Calculated properties

At the PW91 level, the (100) surface of ordered In0.8Ga0.2Sb (Imm2, No. 44) (9.1 Å thick layer) (remark: doubtful: it includes the strain energy of another functional's geometry) shows a surface energy of 0.39 J/m².
According to PBE+D4, an isolated sheet of silver(II) fluoride (P21/c, No. 14) (number of layers: 1) has a density of states within about 0.2 eV of the Fermi level of 0.816 states/eV per atom.
According to GGA-PBE, the (110) surface of Li2VO2F (C2/m) (7.9 Å film) has an electron affinity of 2.75 eV.
According to rSCAN, a sheet of 2H-WTe2 (P63/mmc) (4 layers) has an ionization energy of 4.78 eV.
At the MACE-MPA-0 (machine-learned potential) level, the (010) surface of YbZrSi2 (Amm2, No. 38) (6.1 Å thick layer) shows a surface energy of 1.53 J/m².
According to GGA-PBE, Zn on the Fe site (Zn_{Fe}) in C15 HfFe2 (1 in every 16 substituted) has a density of states within about 0.4 eV of the Fermi level of 0.793 states/eV per atom, a spin polarisation near the Fermi level of -11.60 %, a net spin moment of the cell of 22.88 μB and a largest spin moment on one atom of 1.918 μB.
According to GGA-PBEsol, the neutral Sb vacancy (V_{Sb}) in B1 yttrium antimonide (periodic cell with 32 atoms) has a mean outward shift of the defect site's first shell of neighbours of 0.032 Å and a largest shift of a host atom of 0.032 Å.
At the GGA-PBE level, the (010) surface of Ga2AlAs3 (Imm2) (18.3 Å film) shows a surface energy of 0.55 J/m².